| crystal | space group | system | experiment | functional | remark | result |
|---|---|---|---|---|---|---|
| HfTaNb2 | #225 | - | - | linear response in PBEsol | - | electron-phonon coupling λ 2.20 |
| SrErS2 | #166 | - | - | anisotropic Eliashberg theory in r2SCAN | - | superconducting temperature by anisotropic Eliashberg theory in r2SCAN 0.0 K |
| half-Heusler LuNiSb(1 1 0) | #216 | no spin | - | r2SCAN meta-GGA | - | surface energy 1.47 J/m2 |
| Pb3W2O9 | #166 | - | - | r2SCANh | - | calculated band gap 3.69 eV |
| CdBeTe2 | #115 | - | - | r2SCAN meta-GGA | - | electronic permittivity by r2SCAN 7.30 |
| Cs2In2TeS3 | #15 | - | - | HSE06 hybrid DFT | - | calculated band gap 2.93 eV |
| HfMo3O8 | P63mc | compare: mixture | - | DFT-LDA | - | volume in LDA 11.64 Å³ per atom; formation energy in LDA -2.572 eV per atom |
| tetragonal beta-Bi2O3 | - | - | band gap 2.58 eV (β, indirect) | r2SCANh | - | calculated band gap 2.79 eV |
| Na4CdP2 | #31 | - | - | HSE06 hybrid DFT | - | calculated least direct gap 0.66 eV |
| BaPbLa2Ga2O8(1 0 -1) | #4 | - | - | r2SCAN meta-GGA | - | ionization energy 5.44 eV |
| BiMnTiO5 | #55 | temperature: 300, mass of: Ti, mass: 178.5 | - | Boltzmann equation in PET-OMat, on a structure that the potential relaxed and DFT didn't, with Ti's mass set to 178.5 | - | mean lattice thermal conductivity at 300 K by the Boltzmann equation in a learned potential, with one element's mass changed 1.70 W/(m K); lattice thermal conductivity in its best direction at 300 K by the Boltzmann equation in a learned potential, with one element's mass changed 2.03 W/(m K); lattice thermal conductivity in its worst direction at 300 K by the Boltzmann equation in a learned potential, with one element's mass changed 1.48 W/(m K); ratio of the best direction's lattice thermal conductivity to the worst's at 300 K by the Boltzmann equation in a learned potential, with one element's mass changed 1.38; mean lattice thermal conductivity with one isotope of each element at 300 K by the Boltzmann equation in a learned potential, with one element's mass changed 1.70 W/(m K); mean width of the phonons, as a share of their frequency, at 300 K by the Boltzmann equation in a learned potential, with one element's mass changed 5.12 % |
| Nd3O4F | #166 | - | - | HSE06 hybrid DFT | 4f levels left out | calculated band gap 5.40 eV |
| Ce2CdN2Se2 | #137 | - | - | HSE06, with r2SCAN's spin-orbit correction | - | calculated band gap in the photodiode 1.77 eV |
| CdTe3 | #15 | - | - | r2SCAN+rVV10 | - | energy of formation -0.15 eV/atom |
| GeSi2As3 | #8 | - | - | r2SCAN+rVV10 | - | shear modulus 26 GPa; Young's modulus 64 GPa |
| Si12BC11 | #156 | - | - | r2SCAN meta-GGA | - | shear modulus 157 GPa; Young's modulus 380 GPa |
| LaFeC2(1 0 0) | #38 | - | - | r2SCAN meta-GGA | - | work function 1.89 eV |
| triclinic CuWO4 | #2 | - | formation enthalpy -1105 kJ/mol, or -1.9088 eV/atom (298 K) | r2SCAN+U | - | energy of formation -1.74 eV/atom |
| V6SiC3 | #11 | - | - | r2SCAN meta-GGA | - | energy of formation -0.55 eV/atom |
| TlBiNiMnO6 | #7 | - | - | r2SCAN meta-GGA | - | volume 11.2 Å³/atom |
| Cu2CdGeTe2Se2 | C2 | - | - | r2SCAN with independent particles and HSE06's gap, where absorption reaches 1 per μm | - | photon energy at which absorption reaches 1 per μm 1.03 eV |
| SrNi9 | #2 | - | - | r2SCAN meta-GGA | - | bulk modulus 80 GPa |
| RbCuHfS3 | #63 | temperature: 300 | - | r2SCAN meta-GGA | - | lattice thermal conductivity along c at 300 K by the Boltzmann equation in r2SCAN 3.22 W/(m K) |
| ZnGa2GeN4 | #121 | temperature: 300, grain: 20 | - | HSE06 hybrid DFT | - | lattice thermal conductivity in its best direction at 300 K by the Boltzmann equation in HSE06 92.76 W/(m K); mean lattice thermal conductivity with one isotope of each element at 300 K by the Boltzmann equation in HSE06 100.00 W/(m K); share of the heat-carrying phonons' scattering that is by four-phonon collisions at 300 K by the Boltzmann equation in HSE06 3.2 %; free path beyond which half of the heat is carried at 300 K by the Boltzmann equation in HSE06 355.9 nm; lattice thermal conductivity along a at 300 K by the Boltzmann equation in HSE06 88.69 W/(m K); lattice thermal conductivity along b at 300 K by the Boltzmann equation in HSE06 88.69 W/(m K) |